monoclinic ScAgP<sub>2</sub>O<sub>7</sub> in C2, monoclinic by r2SCAN → volume 12.1 Å³ per atom
LaAuOSe in P21 by r2SCAN+rVV10 → volume 21.9 Å³ per atom
triclinic V<sub>12</sub>Zn<sub>6</sub>MgO<sub>24</sub> in P1, triclinic by r2SCAN+U → volume 10.5 Å³ per atom
FePd4 in I4/m by r2SCAN → volume 14.5 Å³ per atom
orthorhombic GaPtPd<sub>2</sub> in Fmmm, orthorhombic by r2SCAN → volume 14.8 Å³ per atom
monoclinic In<sub>5</sub>Ru<sub>2</sub>La<sub>4</sub> in P2/m, monoclinic by r2SCAN → volume 27.3 Å³ per atom
rhombohedral CaCr<sub>3</sub>B<sub>4</sub>O<sub>12</sub> in R32, rhombohedral by r2SCAN+U → volume 9.6 Å³ per atom
YNi3ZnB in P6/mmm by r2SCAN → volume 12.7 Å³ per atom
orthorhombic Au<sub>5</sub>ZrSc<sub>4</sub> in Pmmm, orthorhombic by r2SCAN → volume 19.5 Å³ per atom
tetragonal ScY<sub>2</sub>P<sub>3</sub> in I4/mmm, tetragonal by r2SCAN → volume 21.7 Å³ per atom
monoclinic BiPb<sub>2</sub>CsBr<sub>8</sub> in P2/m, monoclinic by r2SCAN+rVV10 → volume 38.3 Å³ per atom
ZrTa2Nb2 in R-3m by r2SCAN → volume 18.9 Å³ per atom